r²SCAN run on NaGdI₄ in P2/m finished: formation energy = -1.56 eV/atom
r²SCAN run on KNa₃Nb₂SbAsO₁₂ in C2/m finished: formation energy = -2.15 eV/atom
r²SCAN run on GdAg₈CuHg₁₄Ga₈S₃₂ in P1 finished: formation energy = -0.49 eV/atom
r²SCAN run on PbHfO4 in P21212 finished: formation energy = -2.35 eV/atom
r²SCAN run on Sr4PdO5 in I4/m finished: formation energy = -2.39 eV/atom
rev-vdW-DF2 run on PdGaGeIr2SiTe3 in P21/c finished: formation energy = -0.42 eV/atom
r²SCAN run on MgSc₆N₇ in R-3 finished: formation energy = -1.91 eV/atom
r²SCAN run on CaPt₄B in P6/mmm finished: formation energy = -0.72 eV/atom
r²SCAN run on CaTi₂Nb₄N₁₀ in Cm finished: formation energy = -1.28 eV/atom
r²SCAN run on HfGeO3 in R-3 finished: formation energy = -2.60 eV/atom
r²SCAN run on Pb₁₂Ti₁₀NbTcO₃₆ in Fmm2 finished: formation energy = -2.42 eV/atom
r²SCAN run on chalcopyrite zinc silicon arsenide in I-42d finished: formation energy = -0.28 eV/atom; vs measured: formation enthalpy -92.9 kJ/mol